DFT results

We ran DFT-r2SCAN on PbGe2C (P3m1) and found that its electronic density of states near the Fermi level (within about 0.2 eV) is 0.418 states/eV per atom and its ⟨vF⟩ is 6.069 10⁵ m/s.

When Hf2CN (P4/mmm) is calculated with DFT-PBE, the electronic density of states near the Fermi level (within about 0.2 eV) is 0.220 states/eV per atom, the ⟨vF⟩ is 9.014 10⁵ m/s, the GH is 196.0 GPa, the isotropic Young's modulus in the Voigt–Reuss–Hill (VRH) scheme is 468.9 GPa, the C11 is 511.1 GPa and the C12 is 153.3 GPa.